Computed values

magnesium zinc antimonide MgZn2Sb2 (space group P-3m1) by TM => formation energy -0.1 eV/atom
ordered In1.5Al0.5NP (space group Amm2) by DFT-HSE06 => formation energy -0.1 eV/atom
CuSiAsO (space group R3m) by DFT-PBEsol => formation energy -0.6 eV/atom
ordered Mg0.5Cd0.5SiP2 (space group I-4) by DFT-PBEsol => formation energy -0.3 eV/atom
Pt2TaS3Te3 (space group Cm) by rev-vdW-DF2 (remark: doubtful: it includes the strain energy of another functional's geometry) => formation energy -0.5 eV/atom
AgSn intermetallic (space group Pmma) by vdW-DF3-opt1 => formation energy 0.1 eV/atom
ordered Sr0.75Ca0.25ClBr (space group Cm) by SevenNet-l3i5 (machine-learned potential) => formation energy -2.3 eV/atom
Zr3Y3Sb2As4 (space group P-1) by DFT-PBEsol => formation energy -1.2 eV/atom
Ba2Ca2SiGeO8 (space group Pm) by r²SCAN+rVV10 (remark: doubtful: it includes the strain energy of another functional's geometry) => formation energy -3.1 eV/atom
gold silver tin antimonide Au2Ag2SnSb (space group I4mm) by SevenNet-l3i5 (machine-learned potential) => formation energy -0.1 eV/atom
CaTiIr2 (space group P4/mmm) by RPA@r²SCAN => formation energy -0.6 eV/atom
lithium aluminum sulfide LiAlS2 (space group P-4m2) by DFT-PBEsol => formation energy -1.3 eV/atom
Nb2MoRu (space group Fm-3m) by DFT-r2SCAN => formation energy -0.3 eV/atom
LaHg3Al intermetallic (space group I4mm) by DFT-HSE06 => formation energy -0.4 eV/atom
LaHfAu2Ga2 intermetallic (space group P-6m2) by DFT-r2SCAN => formation energy -0.7 eV/atom
HfNa2Br2I4 (space group C2/m) by DFT-PBEsol => formation energy -1.3 eV/atom